Simulation summary

Crystal	Space group	System	Functional	Result
TiAgCu2	Pmm2	-	DFT (r2SCAN)	density of states N(E) averaged over approximately EF ± 0.2 eV 0.468 states/eV per atom
tetragonal CrTa2CN2	I4/mmm, #139	-	v2-sregTM	density of states N(E) averaged over approximately EF ± 0.2 eV 0.349 states/eV per atom; near-EF spin polarization 7.14 %; largest single-site spin moment (m_max) 1.831 Bohr magnetons
Ti3Cr2	I4/mmm	-	DFT (r2SCAN)	density of states N(E) averaged over approximately EF ± 0.2 eV 1.509 states/eV per atom
tetragonal Rh2CoAs	I4/mmm, #139	at the lattice parameters of Rh2CoSb	WC	density of states N(E) averaged over approximately EF ± 0.2 eV 0.747 states/eV per atom; average Fermi velocity 3.025 10⁵ m/s; near-EF spin polarization -14.36 %; largest single-site spin moment (m_max) 1.776 Bohr magnetons